First-principles data

Crystal  Symmetry  System  Method  Remark  Energy of substitution [eV]
NaBiTe2  R-3m  Pb substituting for Bi, 1 in 7  DFT (PBE)  -  0.41
Al4GaAs5  R3m  S incorporated on the As sublattice (site 2 of 5), 1 in every 15 substituted  r2SCAN meta-GGA  doubtful: it includes the strain energy of another functional's geometry  0.54
AlSc5N6  C2/m  In incorporated on the Sc sublattice (site 1 of 3), 1 in every 10 substituted  PET-MAD-S 1.6 (machine-learned potential)  -  4.76
manganese silicon nitride (MnSiN2)  Pna2_1  Sb incorporated on the Si sublattice, 1 in every 8 substituted  DFT (PBEsol)  -  5.70
zircon-type yttrium orthovanadate  -  Ti incorporated on the vanadium sublattice, 1 in every 6 substituted  WC  doubtful: it includes the strain energy of another functional's geometry  1.26
LiO  P-62m  Cl substituting for O (site 2 of 2), 1 in 18  DFT (PBEsol)  doubtful  1.84
AlGaN2  Pm  C incorporated on the N sublattice (site 6 of 6), 1 in every 12 substituted  revPBE+D3(BJ)  doubtful: it includes the strain energy of another functional's geometry  3.66
WMoTe4  P-6m2  Sb substituting for W, 1 in 4  rev-vdW-DF2  -  2.27
Al2Zr5C3  C2/m  N incorporated on the C sublattice (site 2 of 2), 1 in every 9 substituted  DFT (PBEsol)  -  -2.14
CoNiSi2  Pmc21  Ga substituting for Si (next to 4 Co, 2 Ni and 2 Si), 1 in 16  MACE-MPA-0 (machine-learned potential)  -  0.79
InScN2  Pmn2_1  O incorporated on the N sublattice (next to 1 In and 3 Sc), 1 in every 16 substituted  AM05  doubtful: it includes the strain energy of another functional's geometry  -2.16
LaB5C  P4mm  N substituting for C, 1 in 4  DFT (PBE)  doubtful  1.45
Bi2MnSe4  P-1  Sb incorporated on the Bi sublattice (7-fold site), 1 in every 8 substituted  DFT (PBEsol)  not the ground state  0.28
η2-CuAl  C2/m  Au incorporated on the Cu sublattice (site 3 of 3), 1 in every 15 substituted  DFT (PBE)  doubtful: it includes the strain energy of another functional's geometry  -0.09
GaAl4N5  R3m  Sn substituting for Ga, 1 in 4  DFT (PBE)  doubtful: it includes the strain energy of another functional's geometry  3.85
SiGe  Imm2  Sn incorporated on the Ge sublattice, 1 in every 16 substituted  optB86b-vdW  doubtful: it includes the strain energy of another functional's geometry  0.35